Computed values

Within DFT-r2SCAN, a (110) slab of MnCrV$_4$ in No. 123 (4.1 Å film) is found to have a calculated electronic band gap of 0.0 eV.
Y₂MnAsO₈(100) in I4̄m2 (3.5 Å thin film) was studied in DFT-r2SCAN, where its ionization potential equals 6.0 eV.
Within r2SCAN+SOC, a (11$\bar{2}$0) slab of BiAlS$_2$ in No. 166 (7.0 Å film) is found to have an electron affinity χ of 4.8 eV.
Within DFT-PBEsol, Rh substituting for Co (site 3 of 6) in IrCo11 in P-6m2 (9.09% Rh) is found to have a cell parameter a of 2.538 Å, a c-axis lattice parameter of 24.05 Å, a mean distance between the dopant and its 12 nearest neighbours of 2.557 Å and a volume change per atom of 3.048 %.
Ag substituting for Al (site 3 of 3) in RuAl6 in Cmcm (1 in 24) was studied in BEEF-vdW, where its energy of substitution equals 0.5 eV.
MoSrO$_4$ in No. 63 was studied in HSE12, where its calculated electronic band gap equals 6.1 eV.
Within DFT-r2SCAN, GaAl$_3$Pt$_4$Mg$_2$ in No. 25 is found to have a mean density of states in a window of roughly ±0.4 eV centred on E$_F$ of 0.383 states/eV per atom and a mixing energy relative to MgPt$_2$Ga$_2$ and MgPt$_2$Al$_2$ in the Pmmn structure of -1.648 meV atom⁻¹.
Within DFT-r2SCAN, a (10$\bar{1}$0) slab of Ag$_3$RhCa$_4$ in No. 166 (5.8 Å film) is found to have a WF of 2.9 eV.
CaRh2GeP in I4mm was studied in DFT-HSE06, where its mean density of states in a window of roughly ±0.4 eV centred on E$_F$ equals 0.319 states/eV per atom.
Neutral V$_\text{Sc}$ (4-fold site) in CuSc$_4$YS$_8$ in No. 160 (28-atom cell, from the pure elements) was studied in PET-OMat-S (machine-learned potential), where its defect formation enthalpy ΔH$_f$ equals 6.7 eV.
Within MACE-MPA-0 (machine-learned potential), GaNiZr$_4$ in No. 97 is found to have a lowest optical-branch frequency at the BZ center (negative for an imaginary mode) of 58.74 cm-1.
A (010) slab of LaCa$_5$N$_4$ in No. 12 (3.6 Å film) was studied in WC (remark: doubtful: it includes the strain energy of another functional's geometry), where its γ$_{surf}$ equals 1.0 J/m2.
A (100) slab of ScLiK$_2$Cl$_6$ in No. 87 (3.4 Å film) was studied in DFT-HSE06, where its γ$_{surf}$ equals 0.3 J/m2.
A neutral Ge-on-Co antisite in MnCo2Ge in P4/mmm (32-atom cell, from the pure elements) was studied in MACE-MPA-0 (machine-learned potential), where its defect formation enthalpy ΔH$_f$ equals 1.7 eV.
Within HISS, a (101) slab of Nb$_5$Ta$_4$Hf in No. 123 (6.4 Å film) is found to have a calculated electronic band gap of 0.0 eV.
Within r2SCAN+D3(BJ), neutral V$_\text{Pt}$ in AgPt$_2$Mo$_9$ in No. 10 (24-atom cell, from the pure elements) is found to have a defect formation enthalpy ΔH$_f$ of 4.2 eV.